DFT results

Crystal	Symmetry	Case	Theory	Surface energy [J/m²]
C1 O2 Sc2 Ta1	P6$_{3}$/mmc, No. 194	(10$\bar{1}$0) surface	r²SCAN	0.61
LiSrOF	Pnma	(100) surface	r²SCAN	0.68